Calculated properties

InGaZnO4 (space group P2/m), Sn on Ga's site next to a vacancy of Zn, Ga and Zn ordered in rows, charge 0, spin 1/2, about C1 symmetry, nucleus: In with 6 O at 2.13 to 2.21 Å, 2.2 Å from the atom with the most spin
functional: PBEsol on HSE06 geometries
remark: this charge is never the stable one
quadrupole coupling eQVzz/h of ¹¹⁵In: 146 MHz
net spin on the atom (in its Voronoi cell): -0.004 electrons

gaseous CF3NF2⁺, doublet, cation of: pentafluoromethylamine
functional: ωB97X-D3(BJ)
zero-point energy: 0.650 eV
lowest harmonic wavenumber: 42 cm-1
highest harmonic wavenumber: 1490 cm-1

Al(C₂H₅)₂I(ads) on Al₃Ta(110) with Al termination
functional: rev-vdW-DF2
remark: some starts fell apart, so it may be short-lived
zero-point energy change on adsorption: 0 eV
net Bader charge on the adsorbate: -0.87 e
work function change on adsorption (one adsorbate per 1.4 nm²): 0.06 eV
highest harmonic wavenumber of the adsorbate: 2997 cm-1

gas-phase reaction SbMeCl2 → SbCl2 + Me
functional: ωB97M-V//PBE0-D3(BJ)
bond dissociation enthalpy at 298 K: 247.5 kJ/mol
Gibbs energy of reaction at 298 K and 1 bar: 202 kJ/mol
Gibbs energy of reaction at 500 K and 1 bar: 171 kJ/mol
Gibbs energy of reaction at 700 K and 1 bar: 140 kJ/mol

cubic yttrium oxide, (Oᵢ–Oᵢ) defect complex, charge 0, atom: Y with 8 O at 2.22 to 2.46 Å, 2.2 Å from the defect
functional: r2SCAN
Bader charge of Y (ground state): 2.21 e
change in the Bader charge of Y (from the perfect crystal): 0.01 e

rutile TiO₂ with 2 Sc_Ti and 1 V_O per 8-f.u. cell, lowest arrangement found, (110) film clamped to the lattice of MoO2, space group Cm, the ideal rutile cell's axes a ≤ b, single domain at 0 K and fixed strain
functional: r2SCAN+rVV10 with PBEsol's Born charges and ε∞
remark: this method missed its lab check; for one orientation of the dopants; undoped rutile TiO2 comes out much too soft
permittivity between fields of ±1 MV/cm (normal to the film): 10.4
polarization induced by 1 MV/cm (normal to the film, in the stiffer sense): 0.83 μC/cm²
energy density stored at 1 MV/cm (normal to the film, in the stiffer sense): 0.41 J/cm³

Mo(HCl)(NH₂)* → Mo(NH₂)* + HCl* on the Mo/N-terminated β-Mo₂N(001) surface
functional: r2SCAN+rVV10//rev-vdW-DF2
remark: this method puts whole depositions too far uphill
reaction energy (each species adsorbed separately): -0.02 eV

bare W(110), reaction MoOCl4 → MoOCl3* + Cl* at a full inhibitor layer of butanal (bound by butanal → C4H7O* + ½ H2; 4.0 per nm²), 1.48 nm² cell, gas at 10 Pa
functional: transition-state theory on r2SCAN+rVV10
remark: not checked against measurements; a product has no bond to the surface, and might desorb; from a constrained structure, not a true saddle; the adsorbed precursor is ionized, so this holds only at about one per cell; the inhibitors move aside, over an unknown barrier; the product can fall back, so it assumes a further step that takes 1 s; the top may be a constrained point on the way into the layer; with estimated vibrations
log10 of the net rate per site in s⁻¹, ignoring competing reactions (250 °C): 2.9
log10 of the net rate per site in s⁻¹, ignoring competing reactions (400 °C): -0.8
log10 of the net rate per site in s⁻¹, ignoring competing reactions (550 °C): -3.2

GaN in the flat-layer P6_3/mmc-type hexagonal structure (planarity imposed), 50% of cation sites occupied by Sc, clamped to the wurtzite phase's (0001) plane at -3% biaxial strain, one quasi-random Ga24Sc24N48 cell
functional: LDA
remark: not checked against measurements
lattice constant a: 3.258 Å
lattice constant c: 4.750 Å

reaction Ru(CH2CHCHCH2)(PhEt)* + O* → Ru(CH2CHCHCH2)* + cyclo[C(CH2CH3)CH(O)CHCHCHCH]* on Ru(10-15), PhEt: ethylbenzene
functional: RPBE//rev-vdW-DF2
remark: the path may rise further; a much lower path may exist; only an estimate, as no saddle converged
activation barrier from the separately adsorbed reactants: 3.62 eV

c-silicon, Ta_Si defect
functional: G0W0 from r2SCAN + r2SCAN relaxation energies
remark: spin-orbit coupling matters here, and is left out; less sure for a partly filled d or f shell; not converged with the cell's size; not checked against measurements
transition level above valence band (+1/0): 0.41 eV
observed: Si (Fd-3m): defect level above the valence band = 0.58 eV (for Ta, donor)

tetragonal α-cristobalite SiO₂(101) slab covered by 2.4 OSi(CH3)3 and 2.4 OH per nm², etch step (*O)Si(CH3)3 + FNO(g) → (*O)SiF(CH3)2 + CH3(NO)(g) (FNO replacing CH3), 1.63 nm² cell
functional: RPBE//r2SCAN+rVV10
remark: r2SCAN+rVV10 missed its lab check on barriers; a lower path may exist; a structure isn't fully relaxed
reverse barrier (from the adsorbed products): 3.42 eV

Ge(001)-(2×1) with all other surface sites capped by H, reaction SiH2Cl2(g) → SiH2Cl* + Cl* (dissociative adsorption) at the two atoms of one dimer (bare Ge and bare Ge), 2.56 nm² cell
functional: HSE06-D3(BJ)//r2SCAN+rVV10 with a ωB97M-V cluster correction
remark: r2SCAN+rVV10 missed its lab check on barriers
activation barrier (from the adsorbed state): 0.50 eV
transition-state energy (relative to the separated reactants): -0.06 eV
reverse barrier: 1.63 eV
overall barrier (largest rise from any state to a later one): 0.50 eV

gold (space group Fm3̄m), arsenic replacing gold at the intrinsic stacking fault on the (111) plane
functional: r2SCAN (VASP)
Bader charge of As (on the site nearest the fault plane): 0.2 e
shortest As-Au distance (on the site nearest the fault plane): 2.860 Å
displacement of As off its site (on the site nearest the fault plane): 0.11 Å
Bader charge of As (far from the fault): 0.2 e
shortest As-Au distance (far from the fault): 2.922 Å
displacement of As off its site (far from the fault): 0.00 Å

gas-phase dissociation HfCl(NMe2)3⁺ → HfCl(NMe2)2 + NMe2⁺
functional: ωB97M-V//ωB97X-D3(BJ)
remark: not checked against measurements; a ground state's spin is unsure; the ion is taken intact, though it has a lower isomer
dissociation energy at 0 K: 5.57 eV

HF-modified H:Si₀.₅Ge₀.₅(100)-(2×1) (4.9 added HF/nm², originally one H per dimer atom), recoil ejection of F from the surface, kick along the outward normal to the F atom, which has 1 F-Si bond to the surface and is outermost, 1.22 nm² cell at 0 K
functional: PBEsol on r2SCAN geometries
remark: not checked against measurements
frozen-atom removal energy (to take neutral F far away with every atom frozen): 7.05 eV

C15 Be₂Nb, r2SCAN structure
functional: r2SCAN
product ρλ of resistivity and mean free path (constant mean free path): 19.0 ×10⁻¹⁶ Ω m²

molybdenum disilicide (space group I4/mmm), Nᵢ defect
functional: PBEsol + defect scattering theory
remark: not checked against measurements; only the initial slope, as a whole at.% may add far less
residual resistivity in the dilute limit (averaged over directions): 105 μΩ cm per at.%

metal/barrier/metal stack of bcc Mo(110), 7 atomic planes of Ti-terminated NaCl-structure TiN(111), and bcc Mo(110), listed from the bottom up, matched at 10:9:10 surface cells, strained by up to 0.9%, close-packed rows parallel
functional: r2SCAN
remark: an idealized interface
interlayer spacing (between the lower Mo and the TiN): 2.34 Å
shortest Mo-N distance (between the lower Mo and the TiN): 3.58 Å
shortest Mo-Ti distance (between the lower Mo and the TiN): 2.72 Å

tetragonal (P42/nmc) ZrO2 with La on 12.5% of the cation sites and compensating vacancies on 3.12% of the O sites, clamped to the polar phase's (111) plane at -2% biaxial strain, in its own lowest orientation, one quasi-random Zr28La4O62 cell
functional: LDA
remark: not checked against measurements; the tetragonal cell is distorted, and is tetragonal only on average
mean optical permittivity: 5.45

an isolated pair of neutral Co and Sb atoms, lowest electronic state found, classical scattering by the repulsive part of the potential, Sb striking Co at rest, by laboratory energy
functional: scalar-relativistic r2SCAN
remark: not checked against measurements
nuclear stopping cross section (at 307 eV): 588 eV Å²
nuclear stopping cross section (at 920 eV): 1120 eV Å²
nuclear stopping cross section (at 3066 eV): 2010 eV Å²
nuclear stopping cross section (at 9198 eV): 3210 eV Å²

GeS₂ in non-crystalline form, reaction Ge-S + HF → Ge-F + H-S of one molecule with one Ge-S bond, at one 2.27 Å bond picked as typical, with the attacked Ge bonded to 4 S, and the leaving S to 2 Ge at an angle of 82° to the bond
functional: r2SCAN on r2SCAN+rVV10 geometries
remark: the same calculation in r2SCAN+rVV10 missed its lab check on reaction energies; a learned potential made the glass
reaction energy (from the free gas and the empty glass, negative if favourable): -0.10 eV

In-Zn-O in the amorphous phase (In:Zn at. ratio 1:2), In atom (neighbours O at 2.06, 2.08, 2.14, 2.22 and 2.25 Å; nearest metal Zn at 2.97 Å; 4.18 Å from the defect) at an O vacancy (charge +1; the missing O was bonded to 1 In and 2 Zn; nearest metals Zn at 1.9 Å, Zn at 1.9 Å, In at 2.1 Å, Zn at 3.3 Å and Zn at 3.4 Å)
functional: LAK on r2SCAN geometries
remark: a learned potential made the glass; this form is never the stable one in HSE06
net s spin on the atom (in its PAW sphere): 0.000 electrons
net p spin on the atom (in its PAW sphere): 0.000 electrons
net d spin on the atom (in its PAW sphere): 0.000 electrons

the gas-phase dissociative ionization e⁻ + RuHF2 → RuHF + F⁺ + 2 e⁻
functional: CCSD(T)//ωB97X-D3(BJ)
remark: not checked against measurements; a ground state's spin is unsure
thermochemical threshold energy at 0 K: 22.11 eV

gas-phase dissociative ionization e⁻ + BMe2(OMe) → BMe2⁺ + OCH3 + 2 e⁻
functional: PBE0-D3(BJ)//ωB97X-D3(BJ)
remark: not checked against measurements
thermochemical threshold energy at 0 K: 11.66 eV

the gas-phase dissociative electron attachment e⁻ + PdCp(NH2) → Pd(NH2)⁻ + Cp
functional: B2GP-PLYP-D3(BJ)//ωB97X-D3(BJ)
remark: not checked against measurements
thermochemical threshold energy at 0 K: 1.18 eV

polar Pca2₁ Hf₀.₅Zr₀.₅O₂ with cation-site fractions of 12.5% In and 12.5% Ta, stress-free, one quasi-random Hf12Zr12In4Ta4O64 cell
functional: PBEsol
remark: not checked against measurements
Hill bulk modulus: 193 GPa
Hill shear modulus: 100 GPa

the gas-phase dissociative ionization e⁻ + CoO → Co + O⁺ + 2 e⁻
functional: r2SCAN-D4//ωB97X-D3(BJ)
remark: not checked against measurements; the double hybrid and the other functionals disagree
thermochemical threshold energy at 0 K: 18.19 eV

reconstructed, initially bare β-Ga₂O₃(010) surface with 10.2 HBr/nm² adsorbed, 1.37 nm² cell
functional: r2SCAN+rVV10
remark: a rebuilt layer, which a real surface needn't reach; from a provisional projection
mean ICOHP of the intact back bonds to O before the modification (surface Ga bonded to 1 Br of the added atoms): -4.69 eV
mean ICOHP of the intact back bonds to O after the modification (surface Ga bonded to 1 Br of the added atoms): -4.61 eV

OsF₃⁻ formation by electron attachment to gas-phase OsOF₃ with loss of a neutral oxygen atom
functional: ωB97M-V//ωB97X-D3(BJ)
remark: not checked against measurements
thermochemical threshold energy at 0 K: 2.49 eV

a-Ta₂O₅ with a surface OH coverage of 4.7 per nm², reaction C6H6N* + H2O → aniline + OH* at a full inhibitor layer of aniline (bound by aniline + OH* → C6H6N* + H2O; 3.9 per nm²), 1.27 nm² cell, gas at 10 Pa
functional: transition-state theory on rev-vdW-DF2//r2SCAN+rVV10
remark: r2SCAN+rVV10 missed its lab check on layers' densities and losses; one patch of a glass that a learned potential made; the loss may only thin the layer; the slab has a lower form
log10 of the net rate per site in s⁻¹, ignoring competing reactions (150 °C): 3.4
log10 of the net rate per site in s⁻¹, ignoring competing reactions (250 °C): 2.9
log10 of the net rate per site in s⁻¹, ignoring competing reactions (350 °C): 2.6
log10 of the net rate per site in s⁻¹, ignoring competing reactions (450 °C): 2.3

tantalum disilicide (space group P6₂22), Mn diffusing by the vacancy mechanism, on Ta's site, paired with a vacancy of Ta, rich limits set by the pure elements or spontaneous vacancies, ignoring other compounds
functional: optB86b-vdW on r2SCAN geometries
remark: the same calculation in r2SCAN missed its lab check; an upper bound; a lower path may be missing; diffusion in real samples may be far faster
activation energy of diffusion with equilibrium vacancies (Ta-rich): 8.42 eV
activation energy of diffusion with equilibrium vacancies (Si-rich): 7.06 eV